vdW-DF2 gives Sr2LuFeO6 (Fm-3m) (remark: not the ground state) a minimum optical phonon frequency ω_min at the Γ point (imaginary modes negative) of -134.9 cm⁻¹. SevenNet-0 (machine-learned potential) gives Ta3Ru4Al (Cmmm) a minimum optical phonon frequency ω_min at the Γ point (imaginary modes negative) of 61.93 cm⁻¹. HSE12s predicts that MgPtPd2 (P4/mmm) (-2% biaxial strain in the (001) plane) has a minimum optical phonon frequency ω_min at the Γ point (imaginary modes negative) of 127.2 cm⁻¹. PET-OMat-S+D3(BJ) (machine-learned potential) gives K2AuCuTe2 (C2/m) a minimum optical phonon frequency ω_min at the Γ point (imaginary modes negative) of 17.52 cm⁻¹. PET-OMAD-S (machine-learned potential) predicts that InCdBiCl6 (P312) has a minimum optical phonon frequency ω_min at the Γ point (imaginary modes negative) of 31.93 cm⁻¹. DFT (r2SCAN) gives brownmillerite Sr2In2O5 (Ima2) (+2% uniaxial strain along [001]) a minimum optical phonon frequency ω_min at the Γ point (imaginary modes negative) of 73.64 cm⁻¹, an average high-frequency dielectric constant of 3.869 and a zero-frequency electronic refractive index (directional average) of 1.967. DFT (r2SCAN) predicts that MgScCuSn (F-43m) (on the lattice of MgScPdSn) has a minimum optical phonon frequency ω_min at the Γ point (imaginary modes negative) of 76.58 cm⁻¹ and an average distance an electron travels between collisions at room temperature of 6.753 nm. DFT (PBEsol) gives Ga6Si5 (R-3c) (on the lattice of Al6Si5) a minimum optical phonon frequency ω_min at the Γ point (imaginary modes negative) of 43.93 cm⁻¹.